Crystal & Symmetry & Functional & Remark & Energy of mixing from Ac and La in the Fm-3m structure [meV/atom] \\
\hline
AcLa & P4/mmm & r2SCAN meta-GGA & doubtful: the cell and its end members may not have kept one structure & 6.599 \\